Calculated properties

r2SCAN run on Mn4GeS8 [R-3m], neutral S vacancy (3-fold site), 26-atom cell, from the pure elements finished: formation enthalpy = 0.92 eV
PET-OMat-S (machine-learned potential) run on Rb2ThPbS4 [P2/m], neutral Th vacancy, 32-atom cell, from the pure elements finished: formation enthalpy = 9.44 eV
r2SCAN+SOC run on Pd₆ZnBi [P4/mmm, No. 123], neutral Zn-on-Bi antisite defect, 32-atom supercell, elemental reference states (remark: doubtful: it includes the strain energy of another functional's geometry) finished: formation enthalpy = -0.03 eV
r2SCAN run on SrMg₄Zn [Pmma, No. 51], neutral Mg-on-Sr antisite defect, 48-atom supercell, elemental reference states finished: formation enthalpy = 1.15 eV
MS-B86bl run on Ni₈Si [I4/mmm, No. 139], neutral H interstitial defect, nickel-rich, 27 atoms/cell (remark: doubtful: it includes the strain energy of another functional's geometry) finished: formation enthalpy = 0.25 eV
r2SCAN run on CaCuAl [I4/mmm, No. 139], neutral vacancy on the Ca sublattice, 30-atom supercell, elemental reference states finished: formation enthalpy = 2.72 eV
WC run on In₂NP [Cm, No. 8], neutral vacancy on the In sublattice (site 3 of 6), 36-atom supercell, elemental reference states (remark: doubtful: it includes the strain energy of another functional's geometry) finished: formation enthalpy = 4.34 eV
AM05 run on SrAu₄Sn [F-43m, No. 216], neutral Sn-on-Au antisite defect, 24-atom supercell, elemental reference states (remark: doubtful: it includes the strain energy of another functional's geometry) finished: formation enthalpy = -0.10 eV
r2SCAN+rVV10 run on CdZn3S3Se [Pma2], neutral Zn vacancy (next to 2 S and 2 Se), 32-atom cell, from the pure elements finished: formation enthalpy = 4.07 eV
PBEsol run on Hf3TaNb3C7 [Cm], neutral Nb vacancy (site 3 of 3), 42-atom cell, from the pure elements finished: formation enthalpy = 7.69 eV
PET-OMat-S (machine-learned potential) run on SrCa2Mg9 [R-3m], neutral Mg vacancy (site 3 of 3), 48-atom cell, from the pure elements finished: formation enthalpy = 0.77 eV
PBEsol run on CsKO [C2/m, No. 12], neutral vacancy on the K sublattice, 36-atom supercell, elemental reference states finished: formation enthalpy = 2.02 eV